Compound & Space group & Theory & Remark & Electron effective mass m* [m_e] \\
\hline
Pb$_4$S$_2$SeTe & P2/m & optB88-vdW & doubtful & 0.14 \\